Simulation summary

Compound  Symmetry  Case  Theory  Remark  Result
RbSO4F  P-1, no. 2  substitutional nitrogen on the oxygen site (site 4 of 4), 1-in-16 replacement  PBE0  doubtful  theoretical widest gap near the Fermi level 4.796 eV
ZnBiO3  P-1  neutral O vacancy (site 5 of 6), 40-atom cell  DSH+SOC  -  theoretical widest gap near the Fermi level 2.638 eV; theoretical gap between filled and empty levels 2.638 eV
ordered In0.6Al0.4P0.8Sb0.2  Cm, no. 8  neutral antisite indium on the aluminum sublattice (next to 3 P and 1 Sb), simulation box of 30 atoms  WC  -  theoretical widest gap near the Fermi level 0.414 eV; theoretical gap between filled and empty levels 0.414 eV
Ga3B3NAs5  P2, no. 3  -  HSE  -  theoretical widest gap near the Fermi level 0.582 eV; theoretical gap between filled and empty levels 0.582 eV
NaYTl2Cl6  R-3, no. 148  -  HSE  -  theoretical widest gap near the Fermi level 5.311 eV; theoretical gap between filled and empty levels 5.311 eV
Ge2VF8  C2/m, no. 12  neutral fluorine vacancy (next to 1 V), simulation box of 33 atoms  HSE06+D3(BJ)  doubtful  theoretical widest gap near the Fermi level 1.791 eV
ordered Mg0.25Cd0.5Hg0.25Se  Pmm2, no. 25  neutral antisite cadmium on the mercury sublattice, simulation box of 32 atoms  DD-r2SCANH  -  theoretical widest gap near the Fermi level 1.577 eV; theoretical gap between filled and empty levels 1.577 eV
ordered In0.5Ga0.5As0.25Sb0.75  Pm, no. 6  substitutional phosphorus on the antimony site (site 3 of 3), 1-in-12 replacement  PBEsol0  -  theoretical widest gap near the Fermi level 0.519 eV; theoretical gap between filled and empty levels 0.519 eV
BaCuP2O7  P-1  neutral O vacancy (site 4 of 7), 44-atom cell  r2SCAN+D3(BJ)  doubtful  theoretical widest gap near the Fermi level 2.954 eV
NbO2I  -  two-dimensional (2D) nanosheet  HSEsol  -  theoretical widest gap near the Fermi level 1.943 eV; theoretical gap between filled and empty levels 1.943 eV
ordered In0.125Ga0.25Al0.625P  Pm, no. 6  neutral antisite aluminum on the gallium sublattice (site 1 of 2), simulation box of 32 atoms  GW (G0W0 from PBE)  -  theoretical widest gap near the Fermi level 2.242 eV; theoretical gap between filled and empty levels 2.242 eV
In2SnMoO8  Cmmm  neutral Sn-on-In antisite, 24-atom cell  HSE  -  theoretical widest gap near the Fermi level 0.989 eV; theoretical gap between filled and empty levels 0.711 eV; net spin moment of the cell 1 μB; largest spin moment on one atom 0.839 μB